1. rhombohedral germanium telluride, ruthenium substituting for germanium: r2SCAN+rVV10 closest ruthenium–tellurium distance, charge state 0 2.65 Å, off-centre displacement of the Ru atom at charge 0 0.21 Å, closest ruthenium–germanium distance, charge state -3 2.44 Å, off-centre displacement of the Ru atom at charge -3 3.07 Å, closest ruthenium–germanium distance, charge state -4 2.42 Å, off-centre displacement of the Ru atom at charge -4 2.88 Å
2. 2H-molybdenum ditelluride, ruthenium substituting for molybdenum: DD-RSH-CAM closest ruthenium–tellurium distance, charge state +1 2.61 Å, off-centre displacement of the Ru atom at charge +1 0.21 Å, closest ruthenium–tellurium distance, charge state 0 2.58 Å, off-centre displacement of the Ru atom at charge 0 0.33 Å, closest ruthenium–tellurium distance, charge state -1 2.58 Å, off-centre displacement of the Ru atom at charge -1 0.34 Å